Simulation summary

Calculations on dissociation of adsorbed SiBr$_3$I into SiBr$_2$I* and Br* on Si-terminated NbSi$_2$(10$\bar{1}$2) with rev-vdW-DF2 (remark: not checked against measurements) yield a ΔE of reaction with adsorbates at infinite separation of -1.57 eV. With r2SCAN, we obtain for the Σ67 (776)[1-10] symmetric tilt grain boundary in bcc Ta (remark: not checked against measurements; may depend on the cell's size) a work of decohesion to relaxed, pristine free surfaces of 4.45 J/m2. Calculations on an O atom (bonded to 2 In and 2 Zn; 2.74 Å from the defect) at interstitial H (charge -1; as a hydroxyl; nearest metals In at 2.3 Å, In at 2.5 Å, Zn at 2.5 Å, In at 2.6 Å and In at 2.8 Å) in amorphous In-Ga-Zn-O (In:Ga:Zn = 4:2:3) with r2SCAN (remark: such values missed their lab check; a learned potential made the glass; metals trap two of the electrons, and in HSE06 such forms are almost never as stable as charge +1; the sign means little, as η is near 1) yield a ¹⁷O quadrupole coupling constant (C_Q) of -2.96 MHz and an EFG asymmetry parameter η of 0.94. With PBEsol + Boltzmann transport, we obtain for Si-terminated fluorite CoSi2(111) with one surface Si vacancy per cell (cleavage plane chosen to leave the surface layer 0.77 Å above the adjacent (Co) layer, 147 Å² in-plane cell) (remark: the same calculation in r2SCAN missed its lab check on pure metals) a 1 − p, with p the Fuchs specularity parameter (0 for specular reflection) of 0.728, a dρ/d(1/t) per surface in the thick-film limit of 13.53 μΩ cm nm, a diffuse scattering cross-section per defect, σ$_{diff}$ of 57.8 Å² and an increase in ρt over the clean surface, normalized to 1 defect per nm² of 10.75 μΩ cm nm.